First-principles data

* zincblende SiGe, copper at an interstitial site, an ordered alloy, charge 0, spin 1/2, about Td symmetry, nucleus: Cu with 4 Si at 2.45 Å and 6 Ge at 2.80 to 2.81 Å, part of the defect and with the most spin: DFT-HSE06 (remark: not checked against measurements; probably depends on the cell's size) ⁶³Cu quadrupole coupling constant C_Q 0.00 MHz